DFT-r2SCAN gives CuSr2O2Br (space group #166) a hole effective mass in the ab plane of 12 m₀.
r2SCAN+rVV10 gives AgNaKSb (space group #11) a hole eff. mass (b direction) of 0.95 m₀, an effective mass of holes at 6° to the ab-plane normal of 1.0 m₀ and a hole band mass in a direction inclined at 6° to [100] of 3.2 m₀.
r2SCAN+rVV10 predicts that CdHgSe2 (space group #31) has a hole effective mass along a of 0.54 m₀, a hole eff. mass (b direction) of 0.94 m₀ and a c-axis hole effective mass of 1.2 m₀.
DFT-r2SCAN predicts that SnCu3Cs2F12 (space group #166) has a hole effective mass in the ab plane of 9.5 m₀ and a c-axis hole effective mass of 3.8 m₀.